First-principles data

When Cr on B's site in BN (F-43m) (charge -2, spin 5/2, about Td symmetry, nucleus: N with 4 B at 1.53 to 1.58 Å, 4.0 Å from the atom with the most spin, mean of 12 alike) is calculated with r²SCAN on HSE06 geometries, the ¹⁴N NQCC is -0.60 MHz and the Voronoi atomic spin population ρ is 0.011 electrons. When Zr replacing Al paired with Zr replacing Al in wurtzite aluminium nitride (P63mc) (charge +1, spin 1/2, about Cs symmetry, nucleus: N with 3 Al at 1.87 to 1.89 Å and 1 Zr at 2.09 Å, 2.09 Å from the atom with the most spin, mean of 2 alike) is calculated with r²SCAN on HSE06 geometries, the ¹⁴N NQCC is -0.96 MHz and the Voronoi atomic spin population ρ is 0.038 electrons. We ran r²SCAN on HSE06 geometries on Hg replacing Si in β-trisilicon tetranitride (charge -3, spin 1/2, about Cs symmetry, nucleus: N with 3 Si at 1.72 to 1.77 Å, 3.09 Å from the atom with the most spin, mean of 2 alike) (remark: this charge is never the stable one) and found that its ¹⁴N NQCC is -2.29 MHz and its Voronoi atomic spin population ρ is 0.021 electrons. We ran r²SCAN on HSE06 geometries on F replacing N paired with Mn replacing Ga in wurtzite gallium mononitride (P63mc) (charge +2, spin 2, about Cs symmetry, nucleus: N with 1 Mn at 1.92 Å and 3 Ga at 1.97 to 1.98 Å, 1.92 Å from the atom with the most spin) and found that its ¹⁴N NQCC is 0.86 MHz and its Voronoi atomic spin population ρ is -0.037 electrons.